[r²SCAN+rVV10] m-phase Hf0.5Zr0.5O2 (P21/c) with a tin content of 6.25% of all cations, Hf15Zr15Sn2O64 SQS supercell, one configuration, matched to the polar phase's (001) plane at 0% biaxial strain, own lowest-energy orientation (remark: not checked against measurements): mean static permittivity (at fixed strain) = 18.4, static permittivity normal to the film (at fixed strain, with its long axis along the film's normal and its twofold axis in the film's plane) = 15.4, mean optical permittivity = 4.75, lowest principal static permittivity (at fixed strain) = 15.1, middle principal static permittivity (at fixed strain) = 19.6, highest principal static permittivity (at fixed strain) = 20.4
[HSE06] Ni-doped monoclinic HfO2 (P21/c) with Ni on 6.25% of cation sites and charge-compensating vacancies on 3.12% of O sites, fully relaxed Hf30Ni2O62 supercell, one special quasi-random structure: mean static permittivity (at fixed strain) = 16.3, lowest principal static permittivity (at fixed strain) = 14.0, middle principal static permittivity (at fixed strain) = 16.9, highest principal static permittivity (at fixed strain) = 18.0
[HSE06] m-phase Hf0.5Zr0.5O2 (P21/c) with a carbon content of 6.25% of all cations, fully relaxed Hf15Zr15C2O64 supercell, one special quasi-random structure: mean static permittivity (at fixed strain) = 17.1, lowest principal static permittivity (at fixed strain) = 15.1, middle principal static permittivity (at fixed strain) = 17.7, highest principal static permittivity (at fixed strain) = 18.3
[r2SCAN] polar Pca2₁ phase of ZrO2 with 6.25 cat.% Ti, (001) film, -2% biaxial strain, one Zr30Ti2O64 SQS (remark: not checked against measurements): mean static permittivity (at fixed strain) = 26.1, static permittivity normal to the film (at fixed strain) = 29.0, mean optical permittivity = 5.17, static permittivity along the long axis a (at fixed strain) = 22.2, static permittivity along b (at fixed strain) = 27.2, static permittivity along the polar axis c (at fixed strain) = 29.0
[LDA] Ruddlesden-Popper Sr3Ti2O7 in which La occupies 2 of the Sr sites and Sc occupies 2 of the Ti sites in each 2-formula-unit cell, lowest arrangement found, stress-free, space group P-1, the ideal Ruddlesden-Popper cell's axes a ≤ b, single domain at 0 K and fixed strain (remark: the same calculation in r2SCAN+rVV10 missed its lab check): mean static permittivity = 32.7, static permittivity along a = 37.4, static permittivity along b = 32.7, static permittivity along c = 28.0
[PBEsol] Hf0.5Zr0.5O2 (polar orthorhombic, No. 29) doped with Y on 3.12% of cation sites and H on 1.56% of anion sites, fully relaxed Zr16Hf15YO63H supercell, one special quasi-random structure: mean static permittivity (at fixed strain) = 24.2, static permittivity along the long axis a (at fixed strain) = 21.1, static permittivity along b (at fixed strain) = 26.4, static permittivity along the polar axis c (at fixed strain) = 25.1
[r²SCAN+rVV10] Nd-doped monoclinic HfO2 (P21/c) with Nd on 6.25% of cation sites and charge-compensating vacancies on 1.56% of O sites, Hf30Nd2O63 SQS supercell, one configuration, matched to the polar phase's (001) plane at -2% biaxial strain, own lowest-energy orientation (remark: not checked against measurements): mean static permittivity (at fixed strain) = 17.1, static permittivity normal to the film (at fixed strain, with its long axis along the film's normal and its twofold axis in the film's plane) = 15.0, mean optical permittivity = 4.61, lowest principal static permittivity (at fixed strain) = 14.7, middle principal static permittivity (at fixed strain) = 17.8, highest principal static permittivity (at fixed strain) = 18.7
[r2SCAN] Hf0.5Zr0.5O2 in the tetragonal P42/nmc structure with Tm replacing 18.8% of the cations, charge-balanced by vacancies on 4.69% of the O sites, fully relaxed Hf13Zr13Tm6O61 supercell, one special quasi-random structure (remark: the same calculation in r2SCAN+rVV10 missed its lab check; nearer to cubic than to tetragonal): mean static permittivity (at fixed strain) = 34.8, lowest principal static permittivity (at fixed strain) = 28.9, middle principal static permittivity (at fixed strain) = 32.7, highest principal static permittivity (at fixed strain) = 42.8
[LDA] Dy-doped rutile TiO2 with 2 Dy replacing Ti and 1 O vacancy per 8 formula units, clamped single-domain crystal at 0 K, lowest-energy atomic arrangement found, optimized at zero stress, space group Imm2, referred to ideal rutile axes a ≤ b (remark: the same calculation in r2SCAN+rVV10 missed its lab check; undoped rutile TiO2 comes out much too soft): mean static permittivity = 33.5, static permittivity along a = 30.0, static permittivity along b = 30.0, static permittivity along c = 40.5
[r²SCAN+rVV10 with PBEsol's Born charges and ε∞] perovskite-phase CaTiO3 with 1 gallium and 1 niobium co-substituted for titanium in every 8 formula units, most favorable arrangement found, cell and ions relaxed, space group P1, pseudo-cubic axes with a ≤ b ≤ c, monodomain fixed-strain response at 0 K (remark: this method missed its lab check; functionals disagree on how polar it is; the cell is polar, so this may be a frozen ferroelectric's response; r2SCAN+rVV10 overestimates undoped CaTiO3's permittivity): mean static permittivity = 194, static permittivity along a = 126, static permittivity along b = 352, static permittivity along c = 104
[r2SCAN] (Gd, Ta)-codoped t-Hf0.5Zr0.5O2 (P42/nmc) with dopants on 3.12% and 3.12% of cation sites, respectively, fully relaxed Hf15Zr15GdTaO64 supercell, one special quasi-random structure (remark: the same calculation in r2SCAN+rVV10 missed its lab check; the cell is held, and may deform if free; functionals disagree widely): mean static permittivity (at fixed strain) = 91.2, lowest principal static permittivity (at fixed strain) = 18.3, middle principal static permittivity (at fixed strain) = 114.3, highest principal static permittivity (at fixed strain) = 140.9
[PBEsol] TiO2 in the rutile structure with Ti partially replaced by Al and Ta (1 and 1, respectively, in 8 formula units), coherent (101) epitaxy on SnO2, most stable of the configurations tested, P1, ideal rutile setting, single-domain state at 0 K, strain held fixed (remark: the same calculation in r2SCAN+rVV10 missed its lab check; for one orientation of the dopants; the cell is polar, so this may be a frozen ferroelectric's response; undoped rutile TiO2 comes out much too soft): mean static permittivity = 93.7, static permittivity normal to the film = 84.8, static permittivity along a = 89.1, static permittivity along b = 108, static permittivity along c = 84.0